First-principles data

An O atom (neighbours Ga at 1.83 Å (which has 4 O), Ga at 1.87 Å (4 O), Ga at 1.89 Å (4 O)) in a-In-Ga-O (cation ratio In:Ga = 1:5) (undefected host, quenched structure no. 4, broadening width 1 eV, energies corrected to reproduce the experimental peak in ZnO) was studied in r2SCAN with a full core hole (remark: not checked against measurements; a learned potential made the glass), where its peak cross-section of the O K-edge absorption (1st of 4 peaks) equals 1.58 Mb, its peak cross-section of the O K-edge absorption (2nd of 4 peaks) equals 0.73 Mb, its peak cross-section of the O K-edge absorption (3rd of 4 peaks) equals 0.42 Mb and its peak cross-section of the O K-edge absorption (4th of 4 peaks) equals 0.44 Mb.